Crystal	Symmetry	System	Method	Result	experiment
double perovskite Ba$_{2}$YNbO$_{6}$	-	-	r2SCAN+rVV10	formation energy -3.47 eV/atom	-
InGaAsBi	Pmm2	In$_\text{Bi}$[0], 32-atom supercell at +2.4% (100) epitaxial strain, {100} in tetragonal indexing	RPBE+D3	density of states within about 0.4 eV of the Fermi level 0.198 states/eV per atom	-
TiNbGe$_{4}$	F222	-	PBEsol	formation energy -0.49 eV/atom	-
Rh3Al	P63/mmc	(0001) surface, 4.3 Å film	r2SCAN	mean distance to the nearest neighbour 2.580 Å; distance between the film's outermost nuclei 2.090 Å; shortest distance between two atoms 2.580 Å	-
ordered InTe$_{0.5}$Se$_{0.5}$	-	2D sheet	r2SCAN	ionization energy 5.44 eV	-
SiO2	C2	-	LDA	calculated widest gap near the Fermi level 6.891 eV; calculated gap between filled and empty levels 6.891 eV	SiO2 (amorphous, fused silica): band gap 9.0 eV (298 K)
MoCrSi$_{2}$	P2$_{1}$	(001) surface, 14.1 Å thick layer	r2SCAN+rVV10	work function 4.06 eV	-
ScAlTaNbO$_{8}$	Cm	-	PBEsol	formation energy -3.08 eV/atom	-